First-principles data

bare Ru(0001), reaction RuCpEt(CO)2 → Ru(C5H5)Et(CO)* + CO* (RuCpEt(CO)2 = dicarbonyl(cyclopentadienyl)(ethyl)ruthenium) at a full inhibitor layer of acetylacetone (enol) (bound by Hacac → C5H7O2* + ½ H2; 2.5 per nm²), 1.57 nm² cell, gas at 10 Pa by transition-state theory on optB88-vdW//r2SCAN+rVV10 (remark: not checked against measurements; from a constrained structure, not a true saddle; the inhibitors move aside, over an unknown barrier; with estimated vibrations) → log10 of the rate constant of the reaction from the adsorbed state in s⁻¹ (250 °C) -2.7
scission of surface-bound Hf(NH)Br2 into surface-bound HfBr2 and NH on the Hf/N termination of HfN(100) by rev-vdW-DF2 (remark: the program warned about an electronic state) → Hf-N distance in the transition state (breaking bond) 3.41 Å, magnitude of the transition state's imaginary frequency (rigid slab) 174 cm-1, net Bader charge on the adsorbate in the transition state -1.23 e, zero-point correction to the forward barrier -0.03 eV